DFT results

transition-state theory on ωB97M-V//r²SCAN+rVV10 run on amorphous SiO2 with 4.1 OH per nm², reaction [C4H9O3P]H* + Hf(NEtMe)4 → [C4H9O3P]Hf(NEtMe)3* + HNEtMe (Hf(NEtMe)4 = tetrakis(ethylmethylamido)hafnium) at a full inhibitor layer of butylphosphonic acid (bound by BuPO3H2 + OH* → PC4H10O3* + H2O; 3.4 per nm²), less one molecule per cell,, 1.45 nm² cell, gas at 10 Pa (remark: not checked against measurements; an upper limit; one patch of a glass that a learned potential made; the slab has a lower form; with estimated vibrations) finished: log10 of the reaction probability per surface collision at 250 °C = 0.0
transition-state theory with Eckart tunneling on ωB97M-V//ωB97X-D3(BJ) run on gas-phase oxidative insertion of Rh(cod)(acac) into H2 to form RhH2(cod)(acac), acac: acetylacetonate, cod: 1,5-cyclooctadiene (remark: this method missed its lab check on rates; may be far slower at low pressure) finished: common logarithm of the limiting high-pressure reaction probability per collision at 100 °C = -14.3, common logarithm of the limiting high-pressure reaction probability per collision at 200 °C = -12.0, common logarithm of the limiting high-pressure reaction probability per collision at 300 °C = -10.5, common logarithm of the limiting high-pressure reaction probability per collision at 400 °C = -9.4
transition-state theory with Eckart tunneling on ωB97M-V//ωB97X-D3(BJ) run on gas-phase conversion of TiF4 to Ti(OOH)F3 via protonolysis by H2O2 with release of HF (remark: this method missed its lab check on rates) finished: common logarithm of the limiting high-pressure reaction probability per collision at 100 °C = -8.7, common logarithm of the limiting high-pressure reaction probability per collision at 200 °C = -7.9, common logarithm of the limiting high-pressure reaction probability per collision at 300 °C = -7.4, common logarithm of the limiting high-pressure reaction probability per collision at 400 °C = -7.0
transition-state theory on optB88-vdW//r²SCAN+rVV10 run on clean TiN(100), reaction Hf(NO3)4 → HfN3O9* + NO3* (in which further bonds part too), 1.16 nm² cell, gas at 10 Pa (remark: r2SCAN+rVV10 missed its lab check on sticking probabilities; a lower, reacted state exists; an upper limit; no saddle was found) finished: log10 of the reaction probability per surface collision at 250 °C = 0.0
transition-state theory on HSE06-D3(BJ)//r²SCAN+rVV10 run on hydroxylated ZrO2(-111) in the monoclinic phase, with 4.5 bridging OH/nm², reaction Hf(NEtMe)4 → Hf(NEtMe)3* + NEtMe* (with further changes of bonds; Hf(NEtMe)4 = tetrakis(ethylmethylamido)hafnium), 1.33 nm² cell, gas at 10 Pa (remark: r2SCAN+rVV10 missed its lab check on sticking probabilities; a higher saddle may lie on the way; an upper limit; no saddle was found) finished: log10 of the reaction probability per surface collision at 250 °C = 0.0
transition-state theory on rev-vdW-DF2//r²SCAN+rVV10 run on clean tungsten (110) surface, reaction Mo(PhEt)2 → C16H19Mo* + H* (by C-H scission; Mo(PhEt)2 = bis(ethylbenzene)molybdenum) at a full inhibitor layer of butanethiol (bound by BuSH → C4H9* + S* + ½ H2; 2.7 per nm²), 1.48 nm² cell, gas at 10 Pa (remark: not checked against measurements; a structure isn't fully relaxed; an unconfirmed saddle; the inhibitors move aside, over an unknown barrier; with estimated vibrations) finished: log10 of the reaction probability per surface collision at 250 °C = -10.3
transition-state theory with Eckart tunneling on ωB97M-V//ωB97X-D3(BJ) run on gas-phase ligand exchange SiH3N(CH3)2 + AlH(CH3)2 → SiH4 + Al(N(CH3)2)(CH3)2 (remark: not checked against measurements; overstated, as the saddle lies below the reactants) finished: common logarithm of the limiting high-pressure reaction probability per collision at 100 °C = -1.1, common logarithm of the limiting high-pressure reaction probability per collision at 200 °C = -2.2, common logarithm of the limiting high-pressure reaction probability per collision at 300 °C = -3.0, common logarithm of the limiting high-pressure reaction probability per collision at 400 °C = -3.5
transition-state theory on rev-vdW-DF2//r²SCAN+rVV10 run on a-Al2O3 with an OH site density of 7.2 sites/nm², reaction [C2H3O2]* + Mo(C6H6)2 → [C2H3O2]Mo(C6H6)* + C6H6 at a full inhibitor layer of acetic acid (bound by AcOH + OH* → C2H3O2* + H2O; 5.4 per nm²), 1.11 nm² cell, gas at 10 Pa (remark: not checked against measurements; a structure isn't fully relaxed; from a constrained structure, not a true saddle; one patch of a glass that a learned potential made; the reference layer relaxed to a lower form; the slab has a lower form; with estimated vibrations) finished: log10 of the reaction probability per surface collision at 250 °C = -13.7
transition-state theory with Eckart tunneling on ωB97M-V//ωB97X-D3(BJ) run on gas-phase reaction RuO4 + Si(OH)2(OSiH3)2 → RuO3(OSi(OH)(OSiH3)2)(OH), second reactant: a molecular model of a geminal silanol; surface modeled: silica (remark: not checked against measurements) finished: common logarithm of the limiting high-pressure reaction probability per collision at 100 °C = -21.9, common logarithm of the limiting high-pressure reaction probability per collision at 200 °C = -18.5, common logarithm of the limiting high-pressure reaction probability per collision at 300 °C = -16.3, common logarithm of the limiting high-pressure reaction probability per collision at 400 °C = -14.7
transition-state theory on ωB97M-V//r²SCAN+rVV10 run on a-HfO2 with an OH site density of 6.7 sites/nm², reaction O-H* + Ru(EtCp)2 → O-Ru(EtCp)* + EtCpH (Ru(EtCp)2 = bis(ethylcyclopentadienyl)ruthenium) at a full inhibitor layer of aniline (bound by aniline + OH* → C6H6N* + H2O; 4.2 per nm²), less one molecule per cell,, 1.19 nm² cell, gas at 10 Pa (remark: not checked against measurements; no saddle was found; one patch of a glass that a learned potential made; the products lie above the transition state; with estimated vibrations) finished: log10 of the reaction probability per surface collision at 250 °C = -15.5
transition-state theory on r²SCAN+rVV10 run on clean molybdenum (110) surface, reaction MoO2Cl2 → MoO2Cl* + Cl* at a full inhibitor layer of diethyl sulfide (bound by Et2S → C2H5S* + C2H5*; 2.6 per nm²), less one molecule per cell,, 1.54 nm² cell, gas at 10 Pa (remark: not checked against measurements; an upper limit; the reference layer relaxed to a lower form; with estimated vibrations) finished: log10 of the reaction probability per surface collision at 400 °C = 0.0
transition-state theory with Eckart tunneling on ωB97M-V//ωB97X-D3(BJ) run on gas-phase reaction Hf(MeCp)2(CH3)2 + Si(NH2)4 → Hf(MeCp)2(CH3)(NH2) + Si(CH3)(NH2)3, second reactant: a molecular model of an amino group; surface modeled: silicon nitride (remark: not checked against measurements; another of the model's groups binds in the highest saddle, which may lie too low; part of the path wasn't followed, so the barrier may be higher) finished: common logarithm of the limiting high-pressure reaction probability per collision at 100 °C = -20.1, common logarithm of the limiting high-pressure reaction probability per collision at 200 °C = -17.5, common logarithm of the limiting high-pressure reaction probability per collision at 300 °C = -15.8, common logarithm of the limiting high-pressure reaction probability per collision at 400 °C = -14.6
transition-state theory with Eckart tunneling on ωB97M-V//ωB97X-D3(BJ) run on gas-phase conversion of BCl3 to BCl2NH2 via protonolysis by NH3 with release of HCl (remark: this method missed its lab check on rates) finished: common logarithm of the limiting high-pressure reaction probability per collision at 100 °C = -6.5, common logarithm of the limiting high-pressure reaction probability per collision at 200 °C = -6.0, common logarithm of the limiting high-pressure reaction probability per collision at 300 °C = -5.7, common logarithm of the limiting high-pressure reaction probability per collision at 400 °C = -5.4
transition-state theory with Eckart tunneling on ωB97M-V//ωB97X-D3(BJ) run on the gas-phase abstraction NbI5 + CH3 → NbI4 + CH3I (remark: not checked against measurements; overstated, as the saddle lies below the reactants) finished: common logarithm of the limiting high-pressure reaction probability per collision at 100 °C = -3.0, common logarithm of the limiting high-pressure reaction probability per collision at 200 °C = -2.9, common logarithm of the limiting high-pressure reaction probability per collision at 300 °C = -2.9, common logarithm of the limiting high-pressure reaction probability per collision at 400 °C = -2.9
transition-state theory with Eckart tunneling on ωB97M-V//ωB97X-D3(BJ) run on gas-phase ligand exchange TiCpCl3 + Al(CH3)3 → Ti(CH3)CpCl2 + Al(CH3)2Cl (remark: not checked against measurements; overstated, as the saddle lies below the reactants) finished: common logarithm of the limiting high-pressure reaction probability per collision at 100 °C = -7.8, common logarithm of the limiting high-pressure reaction probability per collision at 200 °C = -7.7, common logarithm of the limiting high-pressure reaction probability per collision at 300 °C = -7.6, common logarithm of the limiting high-pressure reaction probability per collision at 400 °C = -7.6
transition-state theory with Eckart tunneling on ωB97M-V//ωB97X-D3(BJ) run on gas-phase reaction MoO2Br2 + Si(OH)2(OSiH3)2 → MoO2(OSi(OH)(OSiH3)2)Br + HBr, second reactant: a molecular model of a geminal silanol; surface modeled: silica (remark: not checked against measurements; another of the model's groups binds in the highest saddle, which may lie too low) finished: common logarithm of the limiting high-pressure reaction probability per collision at 100 °C = -12.3, common logarithm of the limiting high-pressure reaction probability per collision at 200 °C = -11.3, common logarithm of the limiting high-pressure reaction probability per collision at 300 °C = -10.7, common logarithm of the limiting high-pressure reaction probability per collision at 400 °C = -10.2
transition-state theory with Eckart tunneling on ωB97M-V//ωB97X-D3(BJ) run on gas-phase reaction Si(CH3)3(N(CH3)2) + C6H5OH → Si(CH3)3(OC6H5) + HN(CH3)2, second reactant: a molecular model of a phenolic hydroxyl; surface modeled: an oxidised carbon mask, or a resist (remark: not checked against measurements; part of the path wasn't followed, so the barrier may be higher) finished: common logarithm of the limiting high-pressure reaction probability per collision at 100 °C = -13.7, common logarithm of the limiting high-pressure reaction probability per collision at 200 °C = -12.3, common logarithm of the limiting high-pressure reaction probability per collision at 300 °C = -11.5, common logarithm of the limiting high-pressure reaction probability per collision at 400 °C = -10.9
transition-state theory with Eckart tunneling on ωB97M-V//ωB97X-D3(BJ) run on gas-phase ligand exchange Ir(MeCp)(chd) + AlCl3 → Ir(chd)Cl + Al(MeCp)Cl2, chd: 1,3-cyclohexadiene (remark: not checked against measurements; in ωB97M-V at 300 °C it's limited by the products' separation, so only an upper bound) finished: common logarithm of the limiting high-pressure reaction probability per collision at 100 °C = -20.4, common logarithm of the limiting high-pressure reaction probability per collision at 200 °C = -15.8, common logarithm of the limiting high-pressure reaction probability per collision at 300 °C = -12.8, common logarithm of the limiting high-pressure reaction probability per collision at 400 °C = -10.7
transition-state theory with Eckart tunneling on ωB97M-V//ωB97X-D3(BJ) run on gas-phase abstraction Ir(MeCp)(cod) + CH3 → Ir(cyclo[C(CH2)CHCHCHCH])(cod) + CH4, cod: 1,5-cyclooctadiene (remark: not checked against measurements) finished: common logarithm of the limiting high-pressure reaction probability per collision at 100 °C = -9.9, common logarithm of the limiting high-pressure reaction probability per collision at 200 °C = -9.0, common logarithm of the limiting high-pressure reaction probability per collision at 300 °C = -8.3, common logarithm of the limiting high-pressure reaction probability per collision at 400 °C = -7.8
transition-state theory with Eckart tunneling on ωB97M-V//ωB97X-D3(BJ) run on the gas-phase ligand exchange NbBr5 + Al(CH3)3 → Nb(CH3)Br4 + Al(CH3)2Br (remark: not checked against measurements; one step's saddle wasn't found in DFT; overstated, as the saddle lies below the reactants) finished: common logarithm of the limiting high-pressure reaction probability per collision at 100 °C = 0.0, common logarithm of the limiting high-pressure reaction probability per collision at 200 °C = -0.1, common logarithm of the limiting high-pressure reaction probability per collision at 300 °C = -0.6, common logarithm of the limiting high-pressure reaction probability per collision at 400 °C = -1.3
transition-state theory with Eckart tunneling on ωB97M-V//ωB97X-D3(BJ) run on silyl-transfer reaction RhCl(CO)2 + SiH4 → Rh(SiH3)(CO)2 + HCl in the gas phase (remark: not checked against measurements) finished: common logarithm of the limiting high-pressure reaction probability per collision at 100 °C = -5.7, common logarithm of the limiting high-pressure reaction probability per collision at 200 °C = -5.3, common logarithm of the limiting high-pressure reaction probability per collision at 300 °C = -5.0, common logarithm of the limiting high-pressure reaction probability per collision at 400 °C = -4.8
transition-state theory with Eckart tunneling on ωB97M-V//ωB97X-D3(BJ) (ωB97X-V for some structures) run on the gas-phase reaction MoOCl4 + Si(NH2)(OSiH3)3 → Mo(NHSi(OSiH3)3)(OH)Cl4, second reactant: a molecular model of an amino group on oxide; surface modeled: silicon oxynitride (remark: not checked against measurements) finished: common logarithm of the limiting high-pressure reaction probability per collision at 100 °C = -27.1, common logarithm of the limiting high-pressure reaction probability per collision at 200 °C = -23.0, common logarithm of the limiting high-pressure reaction probability per collision at 300 °C = -20.3, common logarithm of the limiting high-pressure reaction probability per collision at 400 °C = -18.4
transition-state theory with Eckart tunneling on ωB97M-V//ωB97X-D3(BJ) run on gas-phase reaction of Rh(CH2CHCH2)3 with (CH3)3CNH2 to form Rh((CH3)3CNH)(CH2CHCH2)2 by proton transfer and CH3CHCH2 elimination (remark: this method missed its lab check on rates) finished: common logarithm of the limiting high-pressure reaction probability per collision at 100 °C = -19.5, common logarithm of the limiting high-pressure reaction probability per collision at 200 °C = -16.9, common logarithm of the limiting high-pressure reaction probability per collision at 300 °C = -15.2, common logarithm of the limiting high-pressure reaction probability per collision at 400 °C = -14.0
transition-state theory on HSE06-D3(BJ)//r²SCAN+rVV10 run on amorphous TiO2 with 4.1 OH per nm², reaction O-H* + HfCl4 → O-HfCl3* + HCl at a full inhibitor layer of aniline (bound by aniline + OH* → C6H6N* + H2O; 2.7 per nm²), 1.46 nm² cell, gas at 10 Pa (remark: not checked against measurements; from a constrained structure, not a true saddle; one patch of a glass that a learned potential made; with estimated vibrations) finished: log10 of the reaction probability per surface collision at 250 °C = 0.0